{"formula": "TaPtS2Se2", "sg": "P-3m1", "xc": "MS2", "density of states within about 0.2 eV of the Fermi energy [states/eV per atom]": 0.319}
{"formula": "MgLi2", "sg": "Fd-3m", "case": "+2% biaxial strain in the (001) plane", "xc": "DFT-r2SCAN", "density of states within about 0.2 eV of the Fermi energy [states/eV per atom]": 0.473, "strain energy [meV atom⁻¹]": 1.969, "average in-plane stress (tensile positive) [GPa]": 0.716}
{"formula": "vanadium chromium hydride (VCrH)", "sg": "Cm", "xc": "PW91", "density of states within about 0.2 eV of the Fermi energy [states/eV per atom]": 0.610, "mean magnitude of the group velocity on the Fermi surface [10⁵ m/s]": 2.848}
{"formula": "MoReTe4", "sg": "P-6m2", "xc": "DFT (LDA)", "density of states within about 0.2 eV of the Fermi energy [states/eV per atom]": 0.664, "spin polarisation of the electronic states near the Fermi level [%]": 6.60, "highest spin magnetic moment among all atomic sites [μ_B]": 0.171}